formula, system, functional, "r(Al-As), bond formed, in the product geometry [angstrom]", "r(C-As), bond formed, in the product geometry [angstrom]"
clean InAs(001) with the β2(2×4) reconstruction, "reaction Al(CH3)3(g) → Al(CH3)2* + CH3* (dissociative adsorption) at the two atoms of one dimer (bare As and bare As), first-layer dimer, supercell area 2.96 nm²", r2SCAN+rVV10, 2.44, 1.99